DFT results

1. SiO2 (space group Fd-3m), at 4.5 GPa: DFT-PBEsol (remark: doubtful) hole effective mass (harmonic mean over directions) 1.524 m0
2. PtPdSi2 (space group P21/m): DFT-PBEsol smallest first-neighbour distance of platinum 2.430 angstrom, longest Pt–X distance (X = first-shell neighbor) 2.916 angstrom
3. TiCaO2Te (space group P3m1): DFT-r2SCAN calculated Eg 0.00 eV
4. Co5Ir3Si8 (space group Cm): MACE-MPA-0 (machine-learned potential) heat of formation -0.58 eV/atom